Computed values

r2SCAN on r2SCAN+rVV10 geometries gives a slab model of the monoclinic Hf<sub>0.5</sub>Zr<sub>0.5</sub>O<sub>2</sub> (-101) surface (P21/c, free-standing, 7 cation layers) (bare, with alternating planes of hafnium and zirconium) (remark: not checked against measurements) a surface energy γ (mean of both faces) of 1.54 J m-2, an energy difference E − E<sub>m</sub> (m: bulk monoclinic P21/c phase) of 479.7 meV per cation and an absolute difference in E<sub>vac</sub> between the top and bottom surfaces of 0.02 eV.
LDA on r2SCAN+rVV10 geometries predicts that the 8-cation-layer free-standing (111) slab of cubic P-43m HfO<sub>2</sub> (clean surface, symmetry-constrained) (remark: not checked against measurements; keeps its phase only while its symmetry is held) has a surface energy γ (mean of both faces) of 1.42 J m-2, an energy difference E − E<sub>m</sub> (m: bulk monoclinic P21/c phase) of 373.2 meV per cation and an absolute difference in E<sub>vac</sub> between the top and bottom surfaces of 0.04 eV.
r2SCAN+rVV10 gives an unsupported 4-cation-layer (111) slab cleaved from ferroelectric o-ZrO<sub>2</sub> (Pca21) (P ∥ c, OH⁻(ads) on the P+ face and H⁺(ads) on the P− face, 1 of each per 46 Å² cell) (remark: not checked against measurements) a surface energy γ (mean of both faces, relative to the crystal and free H2O at 0 K) of 1.17 J m-2, an E<sub>form</sub> from bulk monoclinic P21/c and free molecular H<sub>2</sub>O at 0 K of 450.8 meV per cation, a relative energy of the parent bulk polymorph, referenced to bulk monoclinic P21/c of 34.8 meV per cation and an adsorption energy ΔE<sub>ads</sub> of H<sub>2</sub>O on the bare slab, normalized per pair of surface charges added (negative if stabilizing) of -2.233 eV.